Task: estimate the r2SCAN result for CsLi2P (Pmmn).
Answer: formation enthalpy -0.65 eV/atom

Task: estimate the HSE06 with spin-orbit coupling result for SrNi2Sb2 (I4/mmm).
Answer: theoretical electronic band gap 0.00 eV

Task: estimate the r2SCAN result for Al15RhGe16O48 (P312).
Answer: average volume per atom 11.7 Å³ per atom

Task: estimate the r2SCAN result for Zr15PoO32 (P1).
Answer: crystal density 6.04 g/cm^3, energy above the convex hull of competing phases 8 meV/atom and E_coh 7.29 eV/atom